Computed values

1. RaSrSe2 [R-3m]: hybrid DFT (HSE06) calculated smallest direct gap 3.330 eV
2. tetragonal TaAu [P4/nmm]: AM05 density of states within about 0.2 eV of the Fermi level 1.021 states/eV per atom, mean Fermi velocity 2.870 10⁵ m/s